r2SCAN shifted to the HSE06 gap gives GaAl7O12 (R-3, no. 148) an onset of direct absorption at 1 per μm of 7.44 eV, a calculated onset above band gap of 0.04 eV, an onset of direct absorption at 10 per μm of 7.98 eV, a direct absorption at 589 nm of 0.00 per μm and an efficiency of an ideal solar cell 0.5 μm thick by direct absorption of 0.0 %.
r2SCAN+U shifted to the HSE06 gap gives Sr2FeAs2O6 (C2/m) an onset of direct absorption at 1 per μm of 3.98 eV, a calculated onset above band gap of 0.72 eV, an onset of direct absorption at 10 per μm of 4.33 eV, a direct absorption at 589 nm of 0.00 per μm and an efficiency of an ideal solar cell 0.5 μm thick by direct absorption of 0.4 %.
r2SCAN+U shifted to the HSE06 gap predicts that MnZrO3 (R3c, no. 161) has an onset of direct absorption at 1 per μm of 4.63 eV, a calculated onset above band gap of 0.05 eV, an onset of direct absorption at 10 per μm of 4.69 eV, a direct absorption at 589 nm of 0.00 per μm and an efficiency of an ideal solar cell 0.5 μm thick by direct absorption of 0.0 %.
r2SCAN shifted to the HSE06 gap predicts that Na3B6O10Cl (P212121, no. 19) has an onset of direct absorption at 1 per μm of 6.91 eV, a calculated onset above band gap of 0.14 eV, an onset of direct absorption at 10 per μm of 8.05 eV, a direct absorption at 589 nm of 0.00 per μm and an efficiency of an ideal solar cell 0.5 μm thick by direct absorption of 0.0 %.
r2SCAN+rVV10 shifted to the HSE06 gap predicts that KNpSn2Cl8 (P-1, no. 2) has an onset of direct absorption at 1 per μm of 3.92 eV, a calculated onset above band gap of 0.61 eV, an onset of direct absorption at 10 per μm of 4.99 eV, a direct absorption at 589 nm of 0.00 per μm and an efficiency of an ideal solar cell 0.5 μm thick by direct absorption of 0.7 %.
r2SCAN+rVV10 shifted to the HSE06 gap gives C10H6Br2Cl2CuF2N2 (P21/c, no. 14) an onset of direct absorption at 1 per μm of 3.60 eV, a calculated onset above band gap of 0.30 eV, an onset of direct absorption at 10 per μm of 4.59 eV, a direct absorption at 589 nm of 0.00 per μm and an efficiency of an ideal solar cell 0.5 μm thick by direct absorption of 0.7 %.
r2SCAN shifted to the HSE06 gap predicts that LiGaSnF6 (P312) has an onset of direct absorption at 1 per μm of 5.42 eV, a calculated onset above band gap of 0.21 eV, an onset of direct absorption at 10 per μm of 5.52 eV, a direct absorption at 589 nm of 0.00 per μm and an efficiency of an ideal solar cell 0.5 μm thick by direct absorption of 0.0 %.
r2SCAN+rVV10 shifted to the HSE06 gap gives KMgAsI6 (P312, no. 149) an onset of direct absorption at 1 per μm of 3.16 eV, a calculated onset above band gap of 0.03 eV, an onset of direct absorption at 10 per μm of 3.26 eV, a direct absorption at 589 nm of 0.00 per μm and an efficiency of an ideal solar cell 0.5 μm thick by direct absorption of 3.0 %.
r2SCAN shifted to the HSE06 gap gives FrTcO4 (I41/amd, no. 141) an onset of direct absorption at 1 per μm of 5.10 eV, a calculated onset above band gap of 0.08 eV, an onset of direct absorption at 10 per μm of 5.17 eV, a direct absorption at 589 nm of 0.00 per μm and an efficiency of an ideal solar cell 0.5 μm thick by direct absorption of 0.0 %.
r2SCAN+rVV10 shifted to the HSE06 gap predicts that K2Na3InCl6 (C2/m) has an onset of direct absorption at 1 per μm of 4.01 eV, a calculated onset above band gap of 0.24 eV, an onset of direct absorption at 10 per μm of 4.23 eV, a direct absorption at 589 nm of 0.00 per μm and an efficiency of an ideal solar cell 0.5 μm thick by direct absorption of 0.0 %.
r2SCAN shifted to the HSE06 gap predicts that Rb2C2 (Pnma) has an onset of direct absorption at 1 per μm of 4.98 eV, a calculated onset above band gap of 0.11 eV, an onset of direct absorption at 10 per μm of 5.64 eV, a direct absorption at 589 nm of 0.00 per μm and an efficiency of an ideal solar cell 0.5 μm thick by direct absorption of 0.0 %.
r2SCAN+rVV10 shifted to the HSE06 gap gives KLiSr2Cl6 (R3) an onset of direct absorption at 1 per μm of 6.84 eV, a calculated onset above band gap of 0.04 eV, an onset of direct absorption at 10 per μm of 7.54 eV, a direct absorption at 589 nm of 0.00 per μm and an efficiency of an ideal solar cell 0.5 μm thick by direct absorption of 0.0 %.